Computed values

Calculations on a free-standing (111) nanofilm (thickness 1.91 nm) of tantalum nitride (space group #225) (15 atomic layers, Ta-terminated on both sides, T = 300 K, transport along [10-1], projected onto atomic spheres) with r²SCAN yield a ballistic conductance projected onto layer 1 from the top (Ta), normalised to the total of 9.7 %, a ballistic conductance projected onto layer 2 from the top (N), normalised to the total of 2.6 %, a ballistic conductance projected onto layer 3 from the top (Ta), normalised to the total of 9.6 %, a ballistic conductance projected onto layer 4 from the top (N), normalised to the total of 2.0 %, a ballistic conductance projected onto layer 5 from the top (Ta), normalised to the total of 12.0 % and a ballistic conductance projected onto layer 6 from the top (N), normalised to the total of 2.0 %.